DFT results

PBEsol gives a neutral Mn vacancy (V(Mn)) in Mn-Fe-Pt-Ni compound Mn2FePt2Ni7 in Cmmm, orthorhombic (24-atom supercell) a N(E) within ~0.4 eV of EF of 1.073 states/eV per atom, a spin polarisation near the Fermi level of -7.63 %, a net spin magnetization integrated over the cell of 24.85 Bohr magnetons and a largest local magnetic moment (spin contribution) of 3.227 Bohr magnetons.

r2SCAN gives Hg substituting for Cd (Hg(Cd)) (3-fold site) in sodium cadmium arsenide (NaCd4As3) in R-3m, rhombohedral (site fraction 1/16) a N(E) within ~0.4 eV of EF of 0.053 states/eV per atom.

PBEsol predicts that a neutral Ta vacancy (V(Ta)) (site 2 of 3) in Ta-Nb-Pd compound Ta5Nb6Pd in Immm, orthorhombic (24-atom supercell) (remark: doubtful: it relaxed to a cell whose proportions differ from the given one's by over 8%) has a N(E) within ~0.4 eV of EF of 1.047 states/eV per atom.

HSE06 predicts that Si substituting for Al (Si(Al)) in Mo-Ru-Ag-Al compound Mo5RuAgAl in Pmm2, orthorhombic (site fraction 1/4) has a N(E) within ~0.4 eV of EF of 0.449 states/eV per atom.

r2SCAN+SOC predicts that the Ba-Pt-Al compound BaPtAl2 in Cmcm, orthorhombic has a N(E) within ~0.4 eV of EF of 0.498 states/eV per atom.

HSE03 predicts that Ba2LiAgCu2As4 in P-4m2, tetragonal has a N(E) within ~0.4 eV of EF of 0.308 states/eV per atom and an excess enthalpy over a mechanical mixture of P4/nmm BaAgCuAs2 and P4/nmm BaLiCuAs2 of -12.96 meV atom⁻¹.

PBEsol predicts that a neutral Ta-on-Zr antisite (Ta(Zr)) in Zr-Ta-Co compound ZrTaCo4 in F-43m, cubic (24-atom supercell) has a N(E) within ~0.4 eV of EF of 1.352 states/eV per atom, a spin polarisation near the Fermi level of -14.62 %, a net spin magnetization integrated over the cell of 5.932 Bohr magnetons and a largest local magnetic moment (spin contribution) of 0.454 Bohr magnetons.

r2SCAN gives Si substituting for Ge (site 3 of 5) in Ti4ZnGe7 in I-4m2 (14.3% Si) a N(E) within ~0.4 eV of EF of 0.370 states/eV per atom.